formula  system  functional  remark  optical effective mass of electrons m*<sub>opt</sub> [m_e]  Drude plasma frequency [eV]
chlorine-doped ZnTe (F-43m) with a dopant concentration of 2.8×10²⁰ atoms/cm³ (1.56% of the tellurium replaced)  periodic array of neutral dopants, at the undoped r2SCAN+rVV10 lattice, no spin-orbit coupling  TASK on r2SCAN geometries  the same calculation in HSE06 missed its lab check; the sampled k-points may miss some valleys  0.255  1.23
HfS<sub>2</sub> (P-3m1) with Br replacing 2.08% of the S atoms, i.e. 6.2×10²⁰ Br atoms per cm³  bulk layered crystal, periodic array of neutral dopants, at the undoped r2SCAN+rVV10 lattice, no spin-orbit coupling  LAK on r2SCAN+rVV10 geometries  the same calculation in HSE06 missed its lab check  0.756  1.06
As-doped diamond (Fd-3m) with [As] = 5.5×10²¹ cm⁻³ (3.12 at.% on C sites)  periodic array of neutral dopants, at the undoped r2SCAN lattice, no spin-orbit coupling  HSE06 on r2SCAN geometries  this method missed its lab check  0.481  3.99